Relaxed structures from a DFT study of N on As's site at the perfect screw dislocation in GaAs (F-43m)

They can include metastable forms and reference structures, such as a clean host or a free molecule. Learned potentials proposed many of the starting structures, and made any amorphous part.

The defect in the dipole's cell (As287Ga288N, charge +2), relaxed in r2SCAN:
576
Lattice="21.2493 -19.6576 2.0034 20.655 19.6576 -2.0062 0 0 16.0337" pbc="T T T"
Ga 30.109 10.234 -0.987
As 13.829 9.375 -0.774
As 27.78 9.46 -0.759
Ga 13.83 6.913 -0.689
As 25.456 6.202 -0.555
Ga 16.145 10.196 -0.611
Ga 23.117 10.269 -0.571
As 16.141 12.653 -0.587
Ga 25.431 13.556 -0.605
As 18.505 6.129 -0.505
Ga 20.81 6.974 -0.487
As 20.806 9.427 -0.535
As 23.114 12.722 -0.516
Ga 18.453 13.486 -0.489
Ga 18.532 3.678 -0.353
As 18.427 15.94 -0.353
Ga 20.731 16.787 -0.314
As 20.635 19.236 -0.064
As 27.962 -0.378 0.036
Ga 16.434 0.383 -0.036
Ga 23.221 0.445 -0.01
Ga 40.681 0.4 -0.009
Ga 5.789 0.48 0.107
As 25.705 -3.656 0.421
Ga 14.126 -2.954 0.384
As 5.687 2.92 0.381
Ga 35.946 3.568 0.405
Ga 28.015 -2.832 0.52
As 33.618 2.66 0.554
Ga 8.003 3.693 0.62
As 11.857 -3.884 0.69
As 8.008 6.161 0.735
Ga 11.815 -6.299 0.765
As 30.412 -6.924 0.851
Ga 31.3 6.944 0.87
As 10.333 9.405 0.982
As 31.293 9.399 0.962
As 9.463 -6.972 1.109
Ga 10.327 6.94 1.063
Ga 32.713 -6.1 1.17
Ga 28.922 3.725 1.205
As 28.97 6.17 1.177
Ga 12.662 10.183 1.193
As 32.708 -3.607 1.253
As 12.725 2.786 1.331
Ga 26.61 10.286 1.28
As 15.011 6.099 1.362
As 17.317 9.387 1.411
As 24.29 9.464 1.419
As 26.617 12.743 1.354
Ga 14.982 13.449 1.415
Ga 7.044 -2.77 1.519
Ga 15.025 3.641 1.518
As 21.979 6.166 1.53
Ga 17.322 6.932 1.471
Ga 24.283 7.014 1.454
Ga 19.628 10.225 1.466
As 19.621 12.679 1.508
Ga 21.931 13.52 1.51
As 4.743 -3.643 1.573
Ga 35.038 -2.91 1.593
As 26.635 2.929 1.584
As 10.716 -0.568 1.66
As 19.703 2.855 1.692
Ga 21.995 3.716 1.675
As 21.898 15.971 1.661
As 34.868 -0.465 1.874
Ga 12.949 0.371 1.921
Ga 26.7 0.504 1.945
As 17.504 -0.45 2.041
As 24.43 -0.395 2.012
Ga 2.267 0.434 1.985
Ga 19.791 0.41 1.998
Ga 37.204 0.374 1.976
As 6.962 -0.336 2.088
As 19.995 -16.81 2.273
Ga 22.305 -15.959 2.296
As 22.207 -3.689 2.309
Ga 17.572 -2.902 2.285
As 22.28 -13.504 2.437
As 19.926 -6.99 2.446
As 15.272 -3.753 2.407
Ga 24.509 -2.844 2.36
As 37.167 2.812 2.356
Ga 4.531 3.724 2.402
Ga 17.618 -12.76 2.478
Ga 24.594 -12.669 2.516
As 17.616 -10.297 2.534
Ga 19.933 -9.451 2.49
Ga 15.282 -6.207 2.536
Ga 22.237 -6.148 2.456
As 15.294 -13.615 2.57
As 24.592 -10.209 2.551
As 26.91 -6.912 2.623
Ga 10.615 -2.915 2.609
Ga 12.97 -9.483 2.744
Ga 26.905 -9.372 2.689
As 29.256 -3.633 2.658
As 9.175 3.01 2.722
Ga 32.536 3.63 2.662
As 12.971 -7.034 2.765
Ga 29.24 -6.116 2.806
As 32.478 6.09 2.806
Ga 30.116 10.244 3.018
Ga 9.078 0.605 3.068
As 11.519 6.108 3.136
As 33.917 -7.018 3.166
Ga 8.291 -6.1 3.178
As 30.156 2.991 3.186
Ga 11.522 3.641 3.23
Ga 27.782 6.994 3.223
As 13.832 9.371 3.245
As 27.79 9.449 3.24
Ga 31.574 -2.976 3.328
Ga 13.838 6.914 3.327
As 8.317 -3.631 3.356
As 25.464 6.197 3.447
Ga 16.149 10.188 3.402
Ga 23.109 10.264 3.436
As 16.149 12.642 3.429
Ga 25.423 13.549 3.4
As 18.493 6.122 3.504
Ga 20.8 6.97 3.522
As 20.797 9.423 3.474
As 23.106 12.717 3.491
Ga 18.459 13.483 3.523
As 36.236 -3.756 3.554
Ga 3.546 -2.836 3.635
As 16.21 2.82 3.59
Ga 25.458 3.754 3.587
Ga 38.534 -2.903 3.681
As 23.175 2.891 3.697
Ga 18.517 3.668 3.655
As 18.44 15.938 3.666
Ga 20.739 16.791 3.703
Ga 29.888 0.72 3.838
As 38.455 -0.452 3.915
As 3.384 -0.397 3.97
As 20.988 -0.421 4.013
Ga 16.264 0.38 3.98
Ga 23.269 0.447 3.982
Ga 33.975 0.394 4.033
Ga 40.75 0.402 3.98
As 20.653 19.24 3.967
As 13.94 -0.48 4.075
As 27.795 -0.396 4.052
Ga 5.653 0.435 4.064
As 23.475 -16.775 4.276
Ga 18.827 -15.998 4.308
As 18.742 -3.725 4.302
Ga 21.04 -2.873 4.281
Ga 18.765 -6.181 4.443
As 25.689 -3.658 4.43
Ga 14.081 -2.925 4.391
As 31.774 -0.639 4.405
As 5.708 2.902 4.39
Ga 36.026 3.647 4.426
As 18.8 -13.544 4.461
As 25.758 -13.48 4.527
Ga 21.115 -12.701 4.45
As 21.103 -10.244 4.497
Ga 23.418 -9.41 4.539
As 16.456 -7.023 4.525
As 23.407 -6.95 4.487
Ga 14.155 -12.767 4.618
Ga 16.461 -9.478 4.554
Ga 25.721 -6.125 4.585
Ga 28.01 -2.871 4.552
As 33.714 2.797 4.585
Ga 28.072 -12.664 4.702
As 14.147 -10.317 4.697
As 28.074 -10.211 4.713
As 11.748 -3.664 4.676
Ga 7.995 3.827 4.68
Ga 11.763 -6.149 4.764
As 7.984 6.248 4.76
Ga 30.401 -9.441 4.942
As 30.412 -6.982 4.863
Ga 31.306 6.945 4.874
As 10.336 9.404 4.999
As 31.294 9.4 4.965
As 9.454 -6.952 5.123
Ga 10.329 6.947 5.072
Ga 32.771 -6.325 5.178
As 28.966 6.2 5.204
Ga 12.672 10.152 5.235
As 32.821 -3.902 5.252
Ga 28.906 3.767 5.28
Ga 26.605 10.274 5.279
As 12.718 2.738 5.373
As 15.002 6.088 5.384
As 17.314 9.381 5.427
As 24.286 9.457 5.423
As 26.603 12.728 5.36
Ga 14.99 13.432 5.433
Ga 7.059 -2.811 5.496
Ga 15.021 3.621 5.543
As 21.979 6.162 5.533
Ga 17.317 6.923 5.485
Ga 24.283 7.008 5.458
Ga 19.627 10.224 5.479
As 19.622 12.68 5.524
Ga 21.935 13.524 5.521
As 4.744 -3.657 5.577
Ga 35.098 -2.963 5.571
As 26.626 2.928 5.609
Ga 9.037 0.553 5.676
As 19.702 2.855 5.693
Ga 21.995 3.712 5.677
As 21.908 15.979 5.676
As 35.172 -0.506 5.918
As 17.514 -0.456 5.981
As 6.825 -0.391 6.022
Ga 2.289 0.437 6.034
Ga 19.798 0.408 5.963
Ga 37.417 0.38 5.996
Ga 26.644 0.504 6.013
As 24.393 -0.399 6.053
Ga 12.853 0.332 6.137
As 20.005 -16.809 6.277
Ga 22.31 -15.963 6.3
As 22.204 -3.688 6.324
Ga 17.566 -2.904 6.279
As 22.284 -13.509 6.444
As 15.268 -3.758 6.386
Ga 24.506 -2.849 6.38
As 37.211 2.811 6.365
Ga 4.531 3.724 6.385
Ga 17.643 -12.728 6.491
Ga 24.596 -12.672 6.526
As 17.627 -10.274 6.549
Ga 19.941 -9.438 6.503
As 19.927 -6.982 6.46
Ga 15.283 -6.212 6.53
Ga 22.236 -6.146 6.47
As 15.327 -13.561 6.591
As 24.584 -10.217 6.559
As 26.895 -6.948 6.625
Ga 12.969 -9.48 6.717
Ga 26.902 -9.408 6.691
As 12.964 -7.027 6.711
As 29.226 -3.7 6.655
As 9.168 2.868 6.657
Ga 32.528 3.661 6.705
Ga 29.22 -6.169 6.807
Ga 10.612 -3.016 6.822
As 32.477 6.114 6.822
As 31.792 -0.702 6.918
Ga 30.109 10.235 7.026
As 10.698 -0.591 7.084
As 11.503 6.107 7.145
As 33.933 -7.065 7.232
Ga 8.269 -6.11 7.196
Ga 31.58 -3.141 7.169
As 30.153 2.974 7.247
Ga 11.476 3.642 7.209
Ga 27.763 7.015 7.245
As 27.78 9.458 7.248
Ga 13.829 6.907 7.35
As 13.827 9.367 7.287
As 8.273 -3.654 7.394
Ga 16.147 10.183 7.419
Ga 23.117 10.268 7.445
Ga 25.431 13.554 7.411
As 18.505 6.129 7.514
As 25.454 6.198 7.457
Ga 20.811 6.973 7.53
As 20.805 9.426 7.483
As 16.145 12.637 7.453
As 23.112 12.721 7.502
Ga 18.454 13.48 7.54
As 36.239 -3.773 7.575
Ga 3.559 -2.825 7.644
Ga 29.927 0.614 7.647
As 16.239 2.822 7.607
Ga 25.441 3.757 7.605
Ga 38.536 -2.913 7.698
As 23.159 2.89 7.707
Ga 18.533 3.678 7.665
As 18.431 15.934 7.689
Ga 20.732 16.788 7.717
Ga 33.921 0.339 7.891
As 38.504 -0.465 7.979
As 3.476 -0.382 8.003
As 20.932 -0.419 8.027
Ga 16.435 0.386 7.98
Ga 23.214 0.447 8.008
Ga 40.771 0.403 8.017
As 20.641 19.235 7.996
As 14.194 -0.502 8.06
As 27.82 -0.411 8.092
Ga 5.783 0.481 8.129
As 23.475 -16.771 8.29
Ga 18.855 -15.986 8.322
As 18.726 -3.718 8.31
Ga 21.027 -2.87 8.291
As 25.699 -3.663 8.434
Ga 14.127 -2.953 8.4
As 5.686 2.922 8.401
Ga 36.009 3.614 8.423
As 18.814 -13.535 8.469
As 25.762 -13.478 8.539
Ga 21.125 -12.696 8.459
As 21.11 -10.241 8.505
Ga 23.422 -9.408 8.55
As 16.444 -7.011 8.536
As 23.41 -6.95 8.496
Ga 18.756 -6.174 8.454
Ga 14.155 -12.736 8.634
Ga 16.456 -9.466 8.567
Ga 25.724 -6.128 8.59
Ga 28.024 -2.878 8.567
As 33.689 2.74 8.584
Ga 8.002 3.695 8.64
Ga 28.068 -12.644 8.747
As 14.132 -10.278 8.707
As 28.07 -10.195 8.739
As 11.857 -3.883 8.706
Ga 11.815 -6.298 8.78
As 8.007 6.164 8.757
As 30.405 -6.971 8.875
Ga 31.294 6.96 8.892
Ga 30.402 -9.432 8.956
As 10.33 9.411 9.012
As 31.292 9.412 8.978
As 9.462 -6.971 9.123
Ga 10.326 6.945 9.087
Ga 32.744 -6.242 9.184
As 32.751 -3.803 9.242
As 28.954 6.221 9.213
Ga 28.896 3.794 9.291
Ga 12.649 10.211 9.252
Ga 26.612 10.282 9.295
As 12.726 2.787 9.351
As 15.012 6.1 9.395
As 17.318 9.386 9.44
As 24.292 9.462 9.434
As 26.618 12.739 9.368
Ga 14.97 13.454 9.442
Ga 7.042 -2.769 9.538
Ga 15.026 3.641 9.543
As 21.982 6.164 9.546
Ga 17.325 6.931 9.494
Ga 24.286 7.012 9.473
Ga 19.63 10.223 9.488
As 19.621 12.676 9.536
Ga 21.931 13.518 9.531
As 4.742 -3.644 9.592
Ga 35.056 -2.951 9.559
As 26.622 2.935 9.612
As 10.717 -0.569 9.677
As 19.705 2.854 9.709
Ga 21.998 3.713 9.695
As 21.896 15.969 9.689
As 35.031 -0.505 9.893
Ga 12.951 0.371 9.938
As 24.388 -0.398 10.048
Ga 2.271 0.436 10.026
Ga 19.794 0.41 10.018
Ga 37.313 0.359 9.988
Ga 26.637 0.509 10.015
As 17.506 -0.45 10.056
As 6.959 -0.334 10.109
As 20.019 -16.806 10.294
Ga 22.319 -15.952 10.316
As 22.208 -3.688 10.327
Ga 17.573 -2.902 10.303
As 15.273 -3.751 10.423
Ga 24.512 -2.849 10.384
As 37.19 2.802 10.372
Ga 4.535 3.732 10.424
As 22.288 -13.499 10.457
Ga 17.639 -12.738 10.497
Ga 24.598 -12.666 10.535
Ga 19.94 -9.442 10.509
As 19.928 -6.985 10.464
Ga 22.238 -6.145 10.477
As 15.32 -13.582 10.589
As 17.625 -10.282 10.553
As 24.591 -10.207 10.57
As 26.902 -6.915 10.637
Ga 15.283 -6.205 10.554
Ga 10.616 -2.915 10.626
Ga 26.902 -9.371 10.704
As 29.239 -3.646 10.664
As 31.71 -0.467 10.701
As 9.176 3.013 10.74
Ga 32.493 3.652 10.714
Ga 12.971 -9.476 10.762
As 12.971 -7.028 10.782
Ga 29.226 -6.115 10.813
As 32.473 6.108 10.822
Ga 30.114 10.25 11.038
Ga 31.554 -2.861 11.137
Ga 9.078 0.607 11.083
Ga 8.291 -6.101 11.193
As 30.116 3.015 11.249
As 11.52 6.114 11.157
As 33.889 -6.98 11.257
Ga 11.523 3.644 11.25
Ga 27.776 7.011 11.269
As 13.826 9.393 11.284
As 27.787 9.461 11.266
As 8.318 -3.632 11.371
Ga 13.835 6.928 11.355
Ga 16.147 10.202 11.426
Ga 25.428 13.545 11.416
As 18.498 6.119 11.523
As 25.462 6.202 11.47
Ga 20.805 6.967 11.54
As 20.803 9.419 11.491
Ga 23.114 10.262 11.454
As 16.136 12.658 11.459
As 23.111 12.713 11.508
Ga 18.449 13.488 11.545
As 36.199 -3.754 11.577
Ga 29.881 0.649 11.578
As 16.215 2.815 11.608
Ga 25.454 3.758 11.618
Ga 38.499 -2.905 11.708
Ga 3.545 -2.837 11.658
As 23.172 2.891 11.721
Ga 18.521 3.665 11.674
As 18.415 15.941 11.692
Ga 20.719 16.79 11.725
Ga 33.731 0.346 11.886
As 38.405 -0.458 12.001
As 3.386 -0.398 12.004
As 20.982 -0.421 12.04
Ga 16.267 0.377 11.998
Ga 23.259 0.447 12.027
Ga 40.712 0.398 12.038
As 20.63 19.237 12.007
As 13.942 -0.481 12.092
As 27.792 -0.38 12.091
Ga 5.655 0.438 12.09
As 23.479 -16.771 12.301
Ga 18.839 -15.994 12.327
As 18.743 -3.725 12.321
Ga 21.042 -2.873 12.301
As 25.705 -3.647 12.448
Ga 14.083 -2.925 12.409
As 5.711 2.907 12.41
Ga 35.99 3.618 12.427
As 18.809 -13.54 12.479
As 25.764 -13.469 12.547
Ga 21.121 -12.696 12.47
As 21.109 -10.239 12.516
As 16.456 -7.021 12.543
As 23.414 -6.943 12.506
Ga 18.766 -6.18 12.462
Ga 14.154 -12.762 12.636
Ga 16.462 -9.476 12.574
Ga 23.423 -9.402 12.559
Ga 25.729 -6.108 12.605
Ga 28.026 -2.833 12.576
As 33.675 2.757 12.589
Ga 28.077 -12.646 12.722
As 14.147 -10.312 12.715
As 28.081 -10.187 12.731
As 11.749 -3.663 12.693
Ga 7.999 3.835 12.698
Ga 11.764 -6.147 12.782
As 7.989 6.26 12.777
As 30.404 -6.927 12.878
Ga 31.294 6.951 12.897
Ga 30.404 -9.397 12.963
As 10.335 9.432 13.011
As 31.293 9.405 12.984
As 9.454 -6.948 13.14
Ga 10.333 6.967 13.088
Ga 32.697 -6.081 13.208
As 28.962 6.198 13.243
Ga 12.647 10.244 13.241
As 32.661 -3.592 13.278
Ga 28.917 3.759 13.314
Ga 26.605 10.279 13.305
As 12.721 2.737 13.388
As 15.008 6.081 13.395
As 17.318 9.383 13.44
As 24.288 9.458 13.443
As 26.605 12.731 13.381
Ga 14.963 13.487 13.447
Ga 7.063 -2.812 13.512
Ga 17.32 6.925 13.5
Ga 24.283 7.01 13.48
Ga 19.631 10.224 13.494
As 19.626 12.679 13.536
Ga 21.938 13.522 13.535
As 4.749 -3.66 13.593
Ga 35.006 -2.918 13.558
As 26.632 2.935 13.632
Ga 15.024 3.616 13.558
As 21.98 6.162 13.553
Ga 9.043 0.555 13.691
As 19.703 2.853 13.713
Ga 21.995 3.712 13.699
As 21.909 15.976 13.685
As 34.84 -0.491 13.912
As 17.512 -0.458 14.001
As 6.834 -0.392 14.039
Ga 19.794 0.406 13.987
Ga 37.168 0.362 14.017
As 24.419 -0.386 14.083
Ga 2.274 0.437 14.061
Ga 26.684 0.512 14.056
Ga 12.855 0.331 14.154
As 20 -16.809 14.303
Ga 22.308 -15.96 14.322
As 22.212 -3.684 14.343
Ga 17.567 -2.906 14.296
As 15.268 -3.759 14.404
Ga 24.515 -2.838 14.394
As 37.158 2.8 14.382
Ga 4.531 3.728 14.403
As 22.29 -13.502 14.464
Ga 17.632 -12.738 14.504
Ga 24.604 -12.655 14.545
Ga 19.939 -9.441 14.52
As 19.929 -6.983 14.478
Ga 15.282 -6.213 14.549
Ga 22.24 -6.143 14.487
As 15.315 -13.581 14.601
As 17.624 -10.281 14.566
As 24.603 -10.194 14.577
As 26.937 -6.887 14.643
Ga 12.969 -9.479 14.736
Ga 26.925 -9.361 14.708
As 12.964 -7.027 14.729
As 29.319 -3.538 14.675
As 9.171 2.87 14.671
Ga 32.505 3.656 14.714
Ga 29.266 -6.04 14.822
Ga 10.614 -3.017 14.839
As 32.476 6.108 14.832
As 10.701 -0.592 15.101
As 33.884 -6.939 15.232
Ga 8.271 -6.11 15.215
As 30.188 2.851 15.218
Ga 11.478 3.644 15.222
As 11.505 6.11 15.154
Ga 31.601 -2.517 15.276
Ga 27.768 7.017 15.268
As 8.276 -3.655 15.411
As 36.172 -3.717 15.584
N 31.727 -0.619 15.64
Ga 30.228 0.434 15.632
As 16.24 2.818 15.622
Ga 25.443 3.76 15.617
Ga 38.483 -2.901 15.712
Ga 3.56 -2.828 15.656
As 23.161 2.891 15.727
Ga 33.469 0.169 15.937
As 38.374 -0.453 15.978
As 3.484 -0.385 16.012
As 20.936 -0.418 16.047
As 14.193 -0.504 16.078
As 23.473 -16.77 16.309
Ga 18.819 -16.003 16.337
As 18.727 -3.719 16.328
Ga 21.028 -2.869 16.306
As 18.799 -13.549 16.485
Ga 21.114 -12.703 16.474
As 21.108 -10.246 16.521
As 23.418 -6.947 16.512
Ga 18.755 -6.176 16.47
As 25.766 -13.471 16.556
Ga 14.149 -12.745 16.646
Ga 16.453 -9.471 16.583
Ga 23.423 -9.406 16.565
As 16.444 -7.015 16.553
Ga 25.734 -6.118 16.606
As 14.131 -10.286 16.723
Ga 28.073 -12.63 16.762
As 28.08 -10.176 16.755
Ga 30.408 -9.399 16.969
